First-principles data

Formula & Symmetry & System & Functional & Remark & Ionization potential (IP) [eV] & experiment \\
\hline
ZrO2 & Pca21 & (100) surface, 13.3 Å film & r2SCAN+rVV10 & - & 7.6 & - \\
Sb2SeTe2 & R3m & sheet, 2 layers & HSEsol & doubtful & 4.6 & - \\
stishovite (silica) & - & (001) slab, slab thickness = 9.4 Å & PBE & - & 6.7 & SiO2 (amorphous): ionisation energy = 9.4 eV \\
hafnium zirconium sulfide (HfZrS$_4$) & C2/m & sheet, 3L & LDA & - & 6.6 & - \\
monoclinic indium monoselenide & - & sheet, 3L & PBE+D3(BJ) & - & 5.5 & - \\
Mg4CdS5 & R3m & (11-20) surface, 4.1 Å film & PBE & - & 6.5 & - \\
zinc blende SiGe & - & (110) slab, 11.9 Å layer with hydrogen surface passivation & PBEsol & - & 4.5 & - \\
Ge2Bi3SbTe8 & Pm & sheet, 1 layer & rev-vdW-DF2 & - & 5.3 & - \\
In$_2$SeS & P$\bar{3}$m1 & sheet, 3L & PBE+D3(BJ) & doubtful & 5.6 & - \\
zinc-blende InSb & F-43m & (110) surface, 14.1 Å film & HSE06 & - & 4.9 & ionisation energy = 4.84 eV (single crystal, (110) face, 1x1 surface) \\
WSSe & P$\bar{3}$m1 & sheet, 4L & LDA & - & 4.8 & - \\
titanium carbide & P6$_3$/mmc & (0001) slab, slab thickness = 4.3 Å & PBE & - & 4.4 & - \\
CuPt-ordered In$_2$PAs & - & (11$\bar{2}$0) slab, slab thickness = 10.6 Å & PBEsol & - & 5.0 & - \\
cobalt niobium oxide (CoNbO$_4$) & C2/m & (100) slab, slab thickness = 17.3 Å & HSE06 & doubtful: the cells may differ in a second way, such as a distortion that only some of them made, so their differences needn't come from the stated change & 9.8 & - \\
PbS & - & sheet & HSE06@PBE & - & 4.9 & - \\
wurtzite ZnSe & P63mc & (10-10) surface, 3.4 Å film & HSE06@PBE & - & 6.4 & ZnSe (phase not stated): ionisation energy = 6.82 eV (photothreshold) \\
hafnium disulfide & - & sheet & r²SCAN & - & 7.2 & - \\
CsCNS & Pnma & (100) slab, slab thickness = 11.9 Å & PBEsol & - & 5.6 & - \\
GeSiO4 & P-421m & (100) surface, 8.7 Å film & revPBE & - & 8.2 & - \\
LiNbO3 & - & (10-11) film, about 9 Å thick, with Se for the outermost O & LDA & - & 6.8 & - \\
Th2CeO6 & Immm & (001) surface, 17.5 Å film & r²SCAN & - & 4.6 & - \\
Zr$_2$Se$_3$S & Cm & sheet, 1-layer-thick film & PBE+D3(BJ) & - & 5.7 & - \\
Li3Sb & P63/mmc & (11-20) surface, 11.4 Å film & HSE06@PBE & - & 4.5 & Li3Sb (α, Na3As type, P63/mmc): ionisation energy = 3.9 eV (photoemissive threshold) \\
TlAlPAs & P3m1 & (11-20) surface, 6.2 Å film & WC & - & 5.2 & - \\
Hg2P3Cl & C2/c & (001) surface, 3.7 Å film & PBEsol & - & 5.3 & - \\
zinc blende copper(I) bromide & - & (110) slab, slab thickness = 8.1 Å & PBEsol+D3(BJ) & - & 5.1 & - \\
AlGa2B3N6 & Cm & (010) surface, 12.9 Å film & r²SCAN & doubtful: the cells may differ in a second way, such as a distortion that only some of them made, so their differences needn't come from the stated change & 5.0 & - \\
rock salt zinc oxide & - & (001) slab, slab thickness = 17.1 Å & r²SCAN & - & 5.3 & ZnO (P63mc): ionisation energy = 7.4 eV \\
lithium gallium aluminum oxide (Li$_2$GaAlO$_4$) & C2/m & (010) slab, slab thickness = 7.2 Å & LDA & - & 6.1 & - \\
SnSi$_2$Ge$_3$ & P3m1 & (11$\bar{2}$0) slab, 8.1 Å layer with hydrogen surface passivation & PBEsol & - & 4.5 & - \\
CaBrCl & P2/m & (110) surface, 3.5 Å film & r²SCAN & - & 6.7 & - \\
Al$_2$NP & P3m1 & (11$\bar{2}$0) slab, slab thickness = 10.5 Å & PBE & - & 5.0 & - \\